DFT results

Compound  Space group  Case  Method  Remark  Result
vapor-phase ligand metathesis of RuF5 with SiCl4 giving RuClF4 and SiCl3F  -  -  PW6B95-D3(BJ)//ωB97X-D3(BJ)  not checked against measurements  ΔH‡ for the quartet channel at T = 298 K referenced to the isolated reactants -36.1 kJ mol⁻¹
amorphous HfO<sub>2</sub> bearing 6.7 OH groups per square nanometer  -  surface O atom (bonded to Hf, and to Si of the adsorbate; accepting an H bond from O; 1.1 Å below the adsorbate-free surface's top heavy atom) beside reacted SiMeCl3 (split into CH3Cl2Si (on O) and Cl (on Hf)), surface coverage 0.84 nm⁻²  r²SCAN on r²SCAN+rVV10 geometries  one small patch, and a learned potential made the glass; other products may be lower  ground-state QTAIM charge of O -1.50 e; Bader charge on core-ionised O, counting the hole's positive charge -0.87 e
H-covered 3C-SiC(001)(2×1)  -  neutral S atom on C's site, 1.52 nm² supercell  rev-vdW-DF2//r²SCAN+rVV10  r2SCAN+rVV10 missed its lab check  layer-8-to-layer-2 segregation energy, negative if favored -0.04 eV; segregation energy from the eighth atomic layer to the fourth atomic layer (between the dimer rows) (negative if favourable) 0.10 eV; segregation energy from the eighth atomic layer to the fourth atomic layer (under a dimer row) (negative if favourable) 0.63 eV; ΔE<sub>seg</sub> from layer 8 to layer 6 (negative values favour segregation) 0.20 eV
MgO  Fm-3m  Li on Mg's site next to N on O's site, charge +3, Cs symmetry, atom: the defect's Li, with 3 O, 1 N and 3 Mg as neighbours  r2SCAN meta-GGA  -  highest local vibrational mode (LVM) frequency with only this atom allowed to move 669 cm⁻¹; single-atom vibrational frequency along the axis of intermediate stiffness with all other atoms frozen 567 cm⁻¹; Einstein wavenumber along the softest principal axis (all other atoms fixed) 557 cm⁻¹